DFT results

Formula & System & Functional & Remark & Result \\
\hline
As-substituted ZnTe (F-43m, Te-site dopant fraction 6.25%, dopant concentration 1.1×10²¹ cm⁻³) & periodic array of neutral dopants, at the undoped r2SCAN+rVV10 lattice, no spin-orbit coupling & r2SCAN & not checked against measurements & energy of the conduction valley at L relative to the band edge (undoped host) 0.355 eV; change on doping in the energy of the conduction valley at L relative to the band edge 0.044 eV \\
Ge-substituted AlSb (F-43m, Sb-site dopant fraction 6.25%, dopant concentration 1.1×10²¹ cm⁻³) & periodic array of neutral dopants, at the undoped r2SCAN+rVV10 lattice, no spin-orbit coupling & TASK on r2SCAN geometries & not checked against measurements & energy of the conduction valley at L relative to the band edge (undoped host) 0.373 eV; change on doping in the energy of the conduction valley at L relative to the band edge -0.014 eV; energy of the conduction valley at Γ relative to the band edge (undoped host) 0.956 eV; change on doping in the energy of the conduction valley at Γ relative to the band edge -0.052 eV \\
ZnTe (F-43m) with N on 6.25% of the Te sites (1.1×10²¹ cm⁻³) & periodic array of neutral dopants, at the undoped r2SCAN+rVV10 lattice, no spin-orbit coupling & TASK on r2SCAN geometries & not checked against measurements & energy of the conduction valley at L relative to the band edge (undoped host) 0.263 eV \\
ZnTe (F-43m) with Ga on 6.25% of the Zn sites (1.1×10²¹ cm⁻³) & periodic array of neutral dopants, at the undoped r2SCAN+rVV10 lattice, no spin-orbit coupling & LAK on r2SCAN geometries & not checked against measurements; its carriers are neither clearly free nor bound & energy of the conduction valley at L relative to the band edge (undoped host) 0.256 eV \\